Computed values

At the r2SCAN level, the (100) face of SnPbSe2 [P4/nmm] (d_slab = 4.4 Å) shows a calculated minimum direct band gap of 1.646 eV.
At the r2SCAN+D4 level, the neutral point defect Se_S in Zn4SSeTe2 [Pmm2] (32-atom cell, chemical potentials of the pure elements) shows a defect formation enthalpy ΔHf of 0.24 eV.